Calculated properties

gas-phase ligand exchange Pt(MeCp)(CH3)3 + Zn(C2H5)2 → Pt(C2H5)(MeCp)(CH3)2 + Zn(C2H5)(CH3) / ωB97X-D3(BJ) / Pt–C internuclear separation for the new bond in the first-listed product 2.05 Å / MBO(Pt–C) for the new bond in the first product 0.92 / Hirshfeld charge of Pt in the first product 0.49 e / r_Zn–C (new bond in product 2) 1.94 Å / Mayer bond order (MBO) of the newly formed Zn–C bond in the second product 1.01 / net charge on Zn in the second product from Hirshfeld population analysis 0.48 e
ZrSi2 in Cmcm, interstitial N / LAK + defect scattering theory (remark: not checked against measurements; another form has nearly the same energy) / direction-averaged residual resistivity per atomic percent in the dilute limit 37.3 μΩ cm per at.%
Ir(111) with 1.0 F per nm² on its terrace, etch step *IrF2 + *F → IrF3(g) (the Ir is an adatom, and takes F from the terrace), 1.02 nm² cell / r2SCAN+rVV10 (remark: not checked against measurements) / ΔE to the adsorbed final state, prior to desorption -0.48 eV
HfO₂(-111) (monoclinic, hydroxylated, 2.3 terminal OH nm⁻² + 2.3 bridging OH nm⁻²), O atom (in C9H17HfN2O3; bonded to O and C; one of 2 alike) of the adsorbed product of the step O-Hf(C5H5)(NMe2)2* + O3 → O-Hf(NMe2)2(C5H5O3)* (earlier: HfCp(NMe2)3 binds at O-H and loses NMe2 as HNMe2), surface coverage 0.76 nm⁻² / PBEsol ΔSCF on r2SCAN+rVV10 geometries (remark: its lab check passed, but had no case like this; the product may have lower forms; less sure, as electrons probably drifted into a level that the hole pulls down) / oxygen 1s ionisation energy referred to the adsorbate-free surface's vacuum level after calibration against a single measured line 538.45 eV / XPS chemical shift of O 1s from the substrate component 3.10 eV
gaseous Y(SH)2, name: bis(sulfanyl)yttrium / ωB97M-V//ωB97X-D3(BJ) / energy change of the cation on relaxation from the neutral geometry -0.19 eV / change in anion energy upon geometry optimization from the neutral structure -0.15 eV
amorphous Si3N4 with 4.3 NH2 and 4.3 NH per nm², reaction N-H* + Ru(EtCp)2 → N-Ru(EtCp)* + EtCpH (Ru(EtCp)2 = bis(ethylcyclopentadienyl)ruthenium) at a full inhibitor layer of butanoic acid (bound by nPrCOOH + NH2* → C4H7O2* + NH3; 4.3 per nm²), less one molecule per cell,, 1.16 nm² cell, gas at 10 Pa / transition-state theory on optB88-vdW//r2SCAN+rVV10 (remark: not checked against measurements; an unconfirmed saddle; its edge-sharing tetrahedra may be unusually reactive; one patch of a glass that a learned potential made; the separated products may be too high; the slab has a lower form; with estimated vibrations) / log₁₀ of the net reaction rate per surface site (s⁻¹) at 150 °C, side reactions ignored -35.3 / log₁₀ of the net reaction rate per surface site (s⁻¹) at 250 °C, side reactions ignored -28.8 / log₁₀ of the net reaction rate per surface site (s⁻¹) at 350 °C, side reactions ignored -24.4
sinoite (Si₂N₂O), oxygen-on-nitrogen antisite defect (ON), charge 0, spin 1/2, about C1 symmetry, nucleus: O with 2 Si at 1.62 to 1.63 Å, 4.4 Å from the atom with the most spin / PBEsol on HSE06 geometries (remark: this charge is never the stable one) / ¹⁷O Fermi contact term -6.08 MHz / ¹⁷O anisotropic hfi parameter (A∥ − a)/2 -0.87 MHz / oxygen-17 quadrupole coupling constant (QCC) -5.20 MHz / Voronoi spin population of the atom 0.006 electrons
Ru(EtCp)2 adsorbed on 4H-SiC(0001), with one OH on each top Si atom, coverage 1.02 per nm², intact / r2SCAN+rVV10 (remark: an idealized termination) / shortest non-bonded adsorbate H to surface H distance 2.08 Å
polar orthorhombic (Pca21) ZrO₂ with Ce on 12.5% of the cation sites, (111) film, biaxial strain ε = 0%, one quasi-random cation arrangement in a Zr₂₈Ce₄O₆₄ cell / r2SCAN+rVV10 (remark: not checked against measurements) / theoretical E_gap (counting any defect levels) 2.3 eV
OH-terminated amorphous SiO₂ (4.1 OH nm⁻²), surface O atom (bonded to Si, and to Si of the adsorbate; 0.4 Å below the adsorbate-free surface's top heavy atom) beside the adsorbed product of the step O-H* + Si(nPr)Cl3 → O-SiCl3* + C3H8, surface coverage 0.69 nm⁻² / r2SCAN+rVV10 (remark: one small patch, and a learned potential made the glass; the surface is metastable, as it has a lower form; the product may have lower forms) / O-Si bond distance 1.62 Å / bond length between surface O and adsorbate Si 1.60 Å
adsorbed Co(CH₃NC(CH₃)NCH₂) on CoAl(110) with mixed Al/Co termination / rev-vdW-DF2 (remark: this method missed its lab check; the program warned about an electronic state) / ΔE_form (ref. Co(s), CH₄(g), NH₃(g), H₂(g)) 4.04 eV
GaN in P63mc, Ca on Ga's site at the extrinsic stacking fault on (0001), charge -1 / r2SCAN meta-GGA / Q_Bader(Ca), site nearest the fault plane 1.43 e / shortest interatomic distance from Ca at the site adjacent to the fault plane (closest site) 2.21 Å / Bader charge on Ca in the bulk-like region far from the fault 1.44 e / nearest-neighbor distance of Ca far from the fault 2.216 Å
a stack of monoclinic HfO2(010) between W(110) electrodes, interface 2 / HSE06 hybrid DFT (remark: one small model of the interface; this method failed its lab check) / E_CBM(oxide) − E_F 1.84 eV
first intermediate in the aqueous cleavage of the Si-N bond of Si(OH)3-NHSiH3 (a cluster model of silicon nitride) by OH⁻ with N(CH3)4⁺, 3 further explicit waters, etchant at 1 mol/L, its parts already together, associative path; at this point: adduct / ωB97M-V/SMD//B3LYP-D4 / WBI(Si–N_leaving) 0.72 / partial charge on the central Si from IAO population analysis 1.81 e / IAO partial charge of the leaving nitrogen atom -1.18 e
wz-GaN:Zn,Si with 4.17% Zn and 4.17% Si as percentages of all cation sites, zero stress, one Ga₄₄Zn₂Si₂N₄₈ special quasirandom structure (SQS) / r2SCAN+rVV10 (remark: not checked against measurements) / static dielectric constant perpendicular to c at fixed strain 9.62 / clamped static relative permittivity along the c axis 10.60
the reaction Mo(CO)6* → Mo(CO)5* + CO* on Mo(110) precovered with 4.6 NH per nm², 1.75 nm² cell / harmonic transition-state theory on optB88-vdW//rev-vdW-DF2 (remark: the same calculation in rev-vdW-DF2 missed its lab check on clean surfaces' barriers; no saddle, as the path falls straight to the products; may be too fast, as any rise to the separated fragments isn't counted) / lg(k_fwd/s⁻¹) at 200 °C 11.6 / lg(k_fwd/s⁻¹) at 300 °C 11.9 / lg(k_fwd/s⁻¹) at 400 °C 12.1 / common logarithm of the reaction probability per surface collision from the gas phase at 300 °C, layer blocking not included 0.0
amorphous In-Ga-Zn oxide (In:Ga:Zn = 2:1:1), O atom (bonded to 2 In and 2 Ga; 3.49 Å from the defect) at an O vacancy (charge 0; the missing O was bonded to 2 In and 1 Ga; nearest metals In at 1.6 Å, In at 1.8 Å, In at 2.7 Å, Ga at 2.8 Å and Ga at 3.4 Å) / HSE06 on r2SCAN geometries (remark: such values missed their lab check; a learned potential made the glass) / ¹⁷O quadrupolar coupling constant C_Q -2.63 MHz
the Σ21 (541)[-111] symmetric tilt grain boundary in CsCl-type IrAl / LAK + Landauer transport (remark: the same calculation in r2SCAN missed its lab check on pure metals' clean boundaries; may not be converged) / AR 10.7 fΩ m² / mean electron reflection probability 75.1 % / area-normalized Landauer conductance 0.07030 ×10¹⁵ S/m²
gas-phase reaction [PbCl2]2 → 2 PbCl2 / a collision-limit estimate on ωB97M(2)//PBE0-D3(BJ) (remark: not checked against measurements) / log10(k∞,max/s⁻¹) at 200 °C 4.2 / log10(k∞,max/s⁻¹) at 300 °C 6.7 / log10(k∞,max/s⁻¹) at 400 °C 8.4
anatase phase of TiO₂, epitaxial (001) film, -1% in-plane biaxial strain, I41/amd symmetry / DFT (PBEsol) (remark: not checked against measurements) / lowest optical phonon frequency at q = 0 (24-atom cell, no non-analytic correction) 67 cm^-1 / highest optic-mode wavenumber at the Brillouin-zone centre (cell of 24 atoms, LO–TO splitting omitted) 824 cm^-1
aqueous cleavage of the Sn-O bond of Sn(OH)3-OIn(OH)2(H2O) (a cluster model of an oxide of In, Ga, Zn or Sn, such as IGZO or ITO) by HF2⁻, 3 additional explicit waters, etchant concentration 1 mol/L, via initial coordination of the entering group to the metal / ωB97M-V/SMD//B3LYP-D4 (remark: this method missed its lab check; includes the metal's uptake of water; the metal may hold too few waters; forms with a further bridge, which can be much lower, were left out) / ΔE_elec of the reactant complex vs. separated reactants -171.3 kJ/mol / electronic energy of TS1 (Sn–F bond formation and H transfer) relative to the separated reactants -140.7 kJ/mol / electronic energy of the first intermediate (bond intact, new non-water ligand on the metal) relative to the separated reactants -206.5 kJ/mol / electronic energy change from the separated reactants to the second transition state, in which a new Sn–F bond is formed -154.1 kJ/mol / electronic energy, with respect to the isolated reactants, of the second intermediate with the bond unbroken and a new group other than H2O bound to the metal centre -219.2 kJ/mol / ΔE(TS3, Sn–O cleavage) relative to isolated reactants -166.5 kJ/mol
the gas-phase reaction Ir(iPr-amd)(cod) → Ir(iPr-amd) + cod, cod: 1,5-cyclooctadiene, iPr-amd: N,N'-diisopropylacetamidinato / a collision-limit estimate on r2SCAN-D4//PBE0-D3(BJ) (remark: not checked against measurements) / log10(k∞,max/s⁻¹) at 200 °C -31.4 / log10(k∞,max/s⁻¹) at 300 °C -22.2 / log10(k∞,max/s⁻¹) at 400 °C -15.7
amorphous Al₂O₃ surface with an OH density of 7.2 nm⁻², reaction O-H* + Ti(NMe2)4 → O-Ti(NMe2)3* + HNMe2 (Ti(NMe2)4 = tetrakis(dimethylamido)titanium), 1.11 nm² periodic slab model / r2SCAN+rVV10 (remark: not checked against measurements; one patch of a glass that a learned potential made; the slab has a lower form) / reaction energy between isolated reactants and isolated products, surface annealed -2.18 eV
ZrO₂ in Pca2₁, chlorine incorporated on the oxygen sublattice (ClO), lattice site of multiplicity 4 and Wyckoff letter a, bonded to 3 Zr and 1 O, bond lengths averaging 2.23 Å / r2SCAN meta-GGA (remark: this charge state isn't settled) / Bader charge on Cl for defect charge state q = -3 -0.72 e
a Si dangling bond (backed by three O) near the interface of SiO2 on Si(110), 4.3 Å into the amorphous SiO2 from interface 2 / HSE06 hybrid DFT (remark: one site in one model; one charge is only metastable; this method missed its lab check) / E − E_v of Si for the vertical -1 → 0 transition 0.66 eV / Franck-Condon shift in the final state of the -1 → 0 charge transition 1.35 eV / mass-weighted atomic displacement on charge capture or emission, ΔQ (0/-1) 2.3 amu^½ Å
Σ29 (520)[001] symmetric tilt grain boundary in CsCl-type RuAl / RPBE (remark: not checked against measurements; a lower structure may exist) / work of separation (W_sep) 3.17 J/m2
rock salt AlN with Zn on 33.3% of the cation sites and V on 16.7% of the cation sites, stress-free, one quasi-random Al24Zn16V8N48 cell / r2SCAN+rVV10 (remark: this method missed its lab check) / relative energy with respect to the wurtzite phase 323.1 meV per formula unit
aqueous-phase attack of the HF₂⁻ ion that cleaves the Si–N bond of Si(NH₂)₂F-NHSiH₃ (a cluster representing silicon nitride), with 2 extra explicit water molecules and 1 M etchant, via an associative route / DLPNO-CCSD(T)/CBS//B3LYP-D4 plus ωB97M-V/SMD solvation (remark: this method missed its lab check; probably overstates the barrier, as another protonated group would leave first; ωB97M-V's Si-N barriers are far below those from measured etch rates) / overall free-energy barrier ΔG‡ (25 °C, largest climb from the reactants or any earlier minimum) 61.0 kJ/mol / log10 k (Eyring, per bond, k in s⁻¹, 25 °C, 1 M etchant) 2.1
aqueous equilibrium [MoO2(OH)2(H2O)] + Cl⁻ + H⁺ ⇌ [MoO2Cl(OH)(H2O)2] / ωB97M-V/C-PCM//B3LYP-D4 with no outer waters and a literature proton hydration energy (remark: not checked against measurements, and ωB97M-V/SMD's mean absolute error on binding constants is 8.1 log units) / log K at 25 °C 0.2
gas-phase dissociative electron attachment e⁻ + TiF(NMe2) → TiF + NMe2⁻ / B2GP-PLYP-D3(BJ)//ωB97X-D3(BJ) (remark: not checked against measurements) / thermochemical reaction threshold ΔE(0 K) 3.14 eV
amorphous In-Ga-Zn-O (In:Ga:Zn = 1:3:2), Ga atom (bonded to 4 O; 3.36 Å from the defect) at an O vacancy holding two H (charge 0; as two H on metals; the missing O was bonded to 2 In, 1 Ga and 1 Zn; nearest metals In at 1.6 Å, Ga at 1.8 Å, Zn at 2.7 Å, In at 3.3 Å and Ga at 3.8 Å) / HSE06 on r2SCAN geometries (remark: such values missed their lab check; a learned potential made the glass; the structure isn't a minimum in HSE06; includes a lasting rearrangement of the glass) / ⁷¹Ga NMR quadrupolar coupling parameter C_Q -20.2 MHz
am-In₂O₃, In atom (with a share of the trapped electrons; neighbours O at 2.18, 2.19, 2.20 and 2.25 Å; nearest metal In at 3.04 Å; 2.29 Å from the defect) at interstitial H (charge -1; as a hydroxyl; nearest metals In at 2.3 Å, In at 2.6 Å, In at 2.7 Å, In at 2.8 Å and In at 3.0 Å) / r2SCAN meta-GGA (remark: such values missed their lab check, which had only other elements; a learned potential made the glass; it may ionize in a larger cell; metals trap two of the electrons, and in HSE06 such forms are almost never as stable as charge +1; includes a lasting rearrangement of the glass) / C_Q(¹¹⁵In) -109 MHz / quadrupolar asymmetry parameter η_Q 0.60